Computed values

According to scalar-relativistic ωB97M-V, an isolated Mg⁰–Rb⁰ atom pair (lowest electronic state found, relative to the separated-atom limit) (remark: not checked against measurements) has an interaction energy ΔE_int at 1.1 Å of 67.85 eV, an interaction energy ΔE_int at 1.2 Å of 48.70 eV, an interaction energy ΔE_int at 1.3 Å of 34.97 eV, an interaction energy ΔE_int at 1.4 Å of 25.22 eV, an interaction energy ΔE_int at 1.5 Å of 18.38 eV and an interaction energy ΔE_int at 1.6 Å of 13.62 eV. At the r²SCAN level, a Ga atom (bonded to 4 O; 3.49 Å from the defect) at an O vacancy holding two H (charge +2; as one H on metal and a hydroxyl; the missing O was bonded to 1 In, 1 Ga and 1 Zn; nearest metals In at 2.0 Å, Ga at 2.0 Å, Zn at 2.5 Å, Zn at 2.9 Å and Ga at 2.9 Å) in amorphous phase of InGaZnO4 (3 K/ps quench) (remark: not checked against measurements; a learned potential made the glass; without the cell's charged background, about 0.2 eV higher per unit of positive charge; with the core hole its sign may differ) shows an initial-state Ga 1s binding energy relative to the average for gallium in the defect-free film of 0.13 eV and an initial-state contribution to the Ga 1s binding energy shift, referenced to the same atom with no defect present of 0.04 eV. According to RPBE//r2SCAN+rVV10, the removal of one surface atom as Ru(g) on O/Ru(10-10) with 8.7 O atoms nm⁻² adsorbed on the originally clean surface (0.92 nm² supercell) (remark: not checked against measurements; an upper bound; r2SCAN+rVV10's magnetism here may be an artefact) has a lowest removal energy found among the sites, with any ligands supplied by the surface of 6.93 eV. At the harmonic transition-state theory on RPBE//rev-vdW-DF2 level, the step Mo(CH2CHCH2)* + O* ⟶ CH2CH(CH2)O* + Mo* on the Mo(110) slab (remark: only an estimate, as no saddle converged) shows a log10 of the site-normalized forward rate constant in s⁻¹ at unit coverages, 200 °C of -8.7, a log10 of the site-normalized forward rate constant in s⁻¹ at unit coverages, 300 °C of -4.8, a log10 of the site-normalized forward rate constant in s⁻¹ at unit coverages, 400 °C of -2.1 and a log10 of the backward rate constant in site⁻¹ s⁻¹ at 300 °C and unit coverages of 11.0. At the PBEsol level, a single adatom of Ru on the Ir(111) substrate capped with one pseudomorphic Rh layer (remark: the same calculation in r2SCAN+rVV10 missed its lab check on metal adatoms; the added element's arrangement is assumed) shows an adatom adsorption energy E_ads (gas-phase atom as zero, negative if bound) of -5.253 eV. At the r2SCAN-D4//ωB97X-D3(BJ) level, gaseous Mo(CO)5(CNMe) (name: pentacarbonyl(methyl isocyanide)molybdenum) (remark: not checked against measurements) shows an adiabatic ionization energy of 7.76 eV. According to RPBE on rescaled rev-vdW-DF2 geometries, Al-terminated Al3Ta(110) with one Al atom in the surface plane replaced by Ga (remark: the same calculation in rev-vdW-DF2 missed its lab check on pure metals) has a Ga-on-Al defect formation energy E_f (chemical potentials: gas-phase GaH3 − 3/2 H2 for Ga, elemental solid for Al) of -1.33 eV and a ΔE_seg (this site minus the equivalent site at 5.3 Å depth) of -0.41 eV. At the ωB97M-V//r2SCAN+rVV10 level, H2O on a GaAs(110) slab terminated by one OH per top Ga atom and one H per top As atom (undissociated, 0.74 molecules/nm²) (remark: not checked against measurements; the surface is metastable, as it has a lower form; at best metastable, as a reacted form is lower in r2SCAN+rVV10) shows an adsorption energy, negative when adsorption is favourable of -0.64 eV.